Calculated properties

Crystal  Symmetry  Case  lab value  Theory  Remark  Result
BaGeSe2  Pmc21  -  -  r2SCAN+rVV10 and r2SCAN  -  piezoelectric stress coefficient e33 maximized over crystal orientation 0.29 C/m2; highest longitudinal piezoelectric charge constant d 4.6 pC/N; largest shear piezoelectric modulus d 11.3 pC/N; magnitude of the hydrostatic piezoelectric strain constant 3.1 pC/N; maximum longitudinal piezoelectric voltage coefficient g33* 26.5 mV m/N; (k_t²)_max 0.6 %
BaMnPF  P4/nmm  -  -  DFT-r2SCAN  -  one-dimensional r.m.s. amplitude of vibration of barium atoms at 0 K 0.038 Å; one-dimensional r.m.s. amplitude of vibration of manganese atoms at 0 K 0.045 Å; one-dimensional r.m.s. amplitude of vibration of phosphorus atoms at 0 K 0.051 Å; one-dimensional r.m.s. amplitude of vibration of fluorine atoms at 0 K 0.064 Å
cubic cesium manganese fluoride  -  -  -  r2SCAN+U and HSE06  -  static εr 7.8
Cu2S3Si  #43  -  -  DFT-r2SCAN  -  mean force-constant self-term for Cu 67 N/m; mean force-constant self-term for Si 262 N/m; mean force-constant self-term for S 178 N/m
CuOSY  #129  -  -  DFT-r2SCAN  without LO-TO splitting  highest-frequency Γ mode without LO–TO splitting 552 cm^-1
As2Gd5IO10  #12  temperature: 600 K  -  DFT-r2SCAN  -  ω at 50% κph accumulation 55 cm^-1; ω at 90% κph accumulation 400 cm^-1
Ba2P3Zn2  #12  -  -  r2SCAN+rVV10  -  Ba-projected mean phonon frequency 93 cm^-1; Zn-projected mean phonon frequency 128 cm^-1; P-projected mean phonon frequency 235 cm^-1
AlF6Fe  #148  -  -  r2SCAN+U  -  Fe-projected mean phonon frequency 287 cm^-1; Al-projected mean phonon frequency 453 cm^-1; F-projected mean phonon frequency 332 cm^-1
potassium dithioferrate  #15  -  density 2.66 g/cm³ (X-ray density, X-ray diffraction)  DFT-r2SCAN  -  E_above_hull 0.0 meV/atom; E_coh 3.90 eV per atom; theoretical density 2.64 g/cm3
AgBa2InO4  #123  -  -  DFT-r2SCAN  -  static εr 19.6
copper(II) iodate  #4  -  -  DFT-r2SCAN  -  frequency of the highest phonon mode 817 cm^-1; zone-center wavenumber νLO of the highest longitudinal mode 817 cm^-1; phonon band center 335 cm^-1; Debye temperature from the mean phonon frequency 643 K; largest frequency gap in the phonon band structure 170 cm^-1; E_ZPE 62.3 meV/atom
As7BiGa8  #216  -  -  DFT-r2SCAN  -  one-dimensional r.m.s. amplitude of vibration of gallium atoms at 298 K 0.097 Å; one-dimensional r.m.s. amplitude of vibration of bismuth atoms at 298 K 0.096 Å; one-dimensional r.m.s. amplitude of vibration of arsenic atoms at 298 K 0.088 Å
Ba2GaPSn  #11  -  -  r2SCAN+rVV10  -  ΔHf -0.94 eV per atom
paraelectric tin thiohypodiphosphate  -  n-type conduction  -  r2SCAN + SOC  -  (PF/τ)_max (300 K) 7.6 ×10¹⁰ W/(m K² s); (PF/τ)_max (600 K) 18 ×10¹⁰ W/(m K² s); (PF/τ)_max (900 K) 28 ×10¹⁰ W/(m K² s)
α-zirconium sulfate  -  -  -  DFT-r2SCAN  -  static εr 11.1
Ag3Se4V  #215  -  -  DFT-HSE06  -  ε∞ 5.49; refractive index (RI) 2.34; optical anisotropy Δn 0.000; normal-incidence reflectivity from ε∞ 0.161; αe 32.3 Å³ per formula unit
BiCaO5P  #2  temperature: 300 K  -  DFT-r2SCAN  -  phononic part of the thermal conductivity for heat flow along the crystallographic a axis 2.8 W/m-K; lattice thermal conductivity κl in the b direction 2.4 W/m-K; lattice part of the thermal conductivity along c 2.8 W/m-K
columbite-type MgV2O6  Pbcn  -  -  DFT-r2SCAN  -  one-dimensional r.m.s. amplitude of vibration of magnesium atoms at 0 K 0.053 Å; one-dimensional r.m.s. amplitude of vibration of vanadium atoms at 0 K 0.037 Å; one-dimensional r.m.s. amplitude of vibration of oxygen atoms at 0 K 0.054 Å
Ba2CdWO6  C2/m  -  -  DFT-r2SCAN  -  ωLO,max 722 cm^-1
ordered In0.5Ga0.5O  #166  -  -  HSE06 + SOC  -  relaxation-time-normalized electrical conductivity of the undoped crystal parallel to the a axis at 300 K 4.7 ×10¹⁸ per Ω m s; relaxation-time-normalized electrical conductivity of the undoped crystal parallel to the a axis at 600 K 14 ×10¹⁸ per Ω m s; relaxation-time-normalized electrical conductivity of the undoped crystal parallel to the a axis at 900 K 25 ×10¹⁸ per Ω m s; intrinsic electrical conductivity in the c direction divided by the relaxation time at 300 K 0.25 ×10¹⁸ per Ω m s; intrinsic electrical conductivity in the c direction divided by the relaxation time at 600 K 0.83 ×10¹⁸ per Ω m s; intrinsic electrical conductivity in the c direction divided by the relaxation time at 900 K 1.5 ×10¹⁸ per Ω m s
BiCdISe2  #12  -  -  r2SCAN+rVV10  -  mean force-constant self-term for Bi 94 N/m; mean force-constant self-term for Cd 58 N/m; mean force-constant self-term for Se 93 N/m; mean force-constant self-term for I 49 N/m
Sb2SnTe4  #166  holes in the valence band  -  HSE06 + SOC  -  (PF/τ)_max (300 K) 26 ×10¹⁰ W/(m K² s); (PF/τ)_max (600 K) 52 ×10¹⁰ W/(m K² s); (PF/τ)_max (900 K) 76 ×10¹⁰ W/(m K² s)
Cd2P4SiSn  #82  holes in the valence band  -  r2SCAN + SOC  -  (PF/τ)_max (300 K) 20 ×10¹⁰ W/(m K² s); (PF/τ)_max (600 K) 54 ×10¹⁰ W/(m K² s); (PF/τ)_max (900 K) 77 ×10¹⁰ W/(m K² s)
ZrCuSn2  P4/nmm  -  -  DFT-r2SCAN  -  temperature coefficient of resistivity at 300 K 0.35 % per K; resistivity ρ at T = 77 K 5.4 μΩ·cm; 300 K resistivity of a 8 nm line along the most conductive of the three axes 43 μΩ·cm; electronic mean free path λ at T = 300 K weighted by contribution to the current 5.7 nm; τ_Drude (300 K) 8.4 fs; κel at 300 K from the Wiedemann–Franz relation 25 W/m-K